- Mn2AlSb (space group P21), under biaxial strain of +1.6% in the (100) plane: DFT-PBEsol DOS near E_F (about ±0.2 eV) 0.557 states/eV per atom, spin polarization near the Fermi level -35.67 %, max. atomic spin moment m_s 2.399 Bohr magnetons
- BaSiN2 (space group P-6m2): DFT-PBEsol DOS near E_F (about ±0.2 eV) 0.430 states/eV per atom, ⟨v_F⟩ 5.716 10⁵ m/s
- WZrSSe3 (space group P3m1), with the lattice vectors of WMoSSe3: r²SCAN+rVV10 DOS near E_F (about ±0.2 eV) 0.313 states/eV per atom
- VWO5 (space group I4mm), with the lattice vectors of SnWO5: DFT-PBEsol DOS near E_F (about ±0.2 eV) 0.367 states/eV per atom, spin polarization near the Fermi level 58.54 %, max. atomic spin moment m_s 0.782 Bohr magnetons
- VBC (space group P-6m2), +2.4% biaxial strain parallel to (11-20), zero out-of-plane strain: DFT (LDA) DOS near E_F (about ±0.2 eV) 0.645 states/eV per atom, ⟨v_F⟩ 4.036 10⁵ m/s, strain energy 15.04 meV per atom, mean in-plane stress (negative in compression) 13.62 GPa
- Ti2TaMo3 (space group Cmmm), under biaxial strain of +2% in the (001) plane: DFT-PBE DOS near E_F (about ±0.2 eV) 1.012 states/eV per atom
- NiAs-type NiBi (space group P63/mmc): DFT (LDA) DOS near E_F (about ±0.2 eV) 0.652 states/eV per atom
- HfTiGe2Si2 (space group C2), under biaxial strain of +2.4% in the (001) plane: WC DOS near E_F (about ±0.2 eV) 0.344 states/eV per atom
- La2Pd3IrSi4 (space group P4mm): AM05 DOS near E_F (about ±0.2 eV) 0.560 states/eV per atom
- Pd2InSb (space group Pmma): DFT-PBE DOS near E_F (about ±0.2 eV) 0.357 states/eV per atom
- WRuO4 (space group Cmmm), -2.25% biaxial strain parallel to (100), zero out-of-plane strain: DFT-PBEsol DOS near E_F (about ±0.2 eV) 0.434 states/eV per atom, strain energy 25.38 meV per atom, mean in-plane stress (negative in compression) -17.62 GPa
- LiAg2H6 (space group P321): DFT (LDA) DOS near E_F (about ±0.2 eV) 0.110 states/eV per atom
- Mn2PAs (space group Pmn21), +3% biaxial strain in the (001) plane, other dimensions held: DFT-PBEsol (remark: doubtful: the average over energy may be far from the value at the Fermi level itself, and can even change the other way) DOS near E_F (about ±0.2 eV) 0.571 states/eV per atom
- rock-salt TiO: DFT-PBEsol (remark: doubtful) DOS near E_F (about ±0.2 eV) 0.603 states/eV per atom
- TaWS2Se2 (space group P3m1): r²SCAN+rVV10 DOS near E_F (about ±0.2 eV) 0.409 states/eV per atom
- K2TaBiO6 (space group P4/mmm): DFT (r2SCAN) DOS near E_F (about ±0.2 eV) 0.146 states/eV per atom
- Pt2Pd2GeSi3 (space group Pm), external pressure of 20 GPa: DFT (r2SCAN) DOS near E_F (about ±0.2 eV) 0.214 states/eV per atom
- BiTaSe4, freestanding sheet: LDA (VWN) DOS near E_F (about ±0.2 eV) 0.307 states/eV per atom
- MoRe3 (space group Pmm2): SCAN DOS near E_F (about ±0.2 eV) 0.975 states/eV per atom, ⟨v_F⟩ 4.289 10⁵ m/s
- tetragonal TaRu: DFT-PBEsol DOS near E_F (about ±0.2 eV) 0.979 states/eV per atom, ⟨v_F⟩ 4.981 10⁵ m/s
- Ta3SiC4 (space group P-43m), +1% strain applied along the [001] axis: DFT (r2SCAN) DOS near E_F (about ±0.2 eV) 0.496 states/eV per atom, strain energy 0.717 meV per atom, uniaxial stress σ (positive in tension) 1.792 GPa
- Sr2MoO4 (space group I4/mmm), with the lattice vectors of Sr2VO4: DFT-PBE DOS near E_F (about ±0.2 eV) 0.305 states/eV per atom
- GaBSb2 (space group R3m): SCAN DOS near E_F (about ±0.2 eV) 0.047 states/eV per atom
- Si7C (space group Amm2), -3.6% biaxial strain parallel to (001), zero out-of-plane strain: DFT-PBE DOS near E_F (about ±0.2 eV) 0.113 states/eV per atom, strain energy 35.20 meV per atom, mean in-plane stress (negative in compression) -9.360 GPa
- rock-salt HfN (space group Fm-3m), +3% biaxial strain in the (001) plane: DFT-PBE DOS near E_F (about ±0.2 eV) 0.323 states/eV per atom, ⟨v_F⟩ 10.22 10⁵ m/s, strain energy 36.92 meV per atom, mean in-plane stress (negative in compression) 15.75 GPa
- Ru3Si2 (space group P-6m2): DFT (LDA) DOS near E_F (about ±0.2 eV) 0.992 states/eV per atom
- ZnO (space group P4/nmm): DFT (LDA) (remark: doubtful) DOS near E_F (about ±0.2 eV) 0.051 states/eV per atom
- MoReS2Te2 (space group P-6m2): r²SCAN+rVV10 DOS near E_F (about ±0.2 eV) 0.277 states/eV per atom
- HfZr2Se5Te, freestanding sheet: DFT-PBEsol (remark: doubtful) DOS near E_F (about ±0.2 eV) 0.149 states/eV per atom
- TiNbMo2 (space group C2/m): DFT-PBEsol DOS near E_F (about ±0.2 eV) 1.089 states/eV per atom, ⟨v_F⟩ 4.566 10⁵ m/s, direction-averaged Drude plasma frequency 7.283 eV, directionally averaged resistivity–mean free path product 5.414 10⁻¹⁶ Ω m²
- WSi (space group P-6m2): DFT-PBEsol DOS near E_F (about ±0.2 eV) 0.329 states/eV per atom, ⟨v_F⟩ 4.930 10⁵ m/s, arithmetic mean of the Voigt and Reuss shear moduli 117.8 GPa, Hill Young's modulus E_H 302.4 GPa, C11 305.7 GPa, C12 146.9 GPa
- SiC (space group I-4m2): DFT-PBEsol DOS near E_F (about ±0.2 eV) 0.216 states/eV per atom